Computed values

Q: What does B3LYP-D4/C-PCM with no outer waters give for [Si(C2O4)3]2- (solvent: water) (octahedral, singlet, ligand bound by 6 carboxyl O; ligand, in any protonation state: oxalate)?
A: The zero-point energy is 223.3 kJ/mol and the coordination number of Si is 6.

Task: estimate the B3LYP-D4/C-PCM with no outer waters result for [Co(C10H12N2O8)]⁻(aq) (octahedral, singlet, ligand bound by 2 amine N and 4 carboxyl O; ligand, in any protonation state: ethylenediaminetetraacetate).
Answer: zero-point energy 636.2 kJ/mol and coordination number of Co 6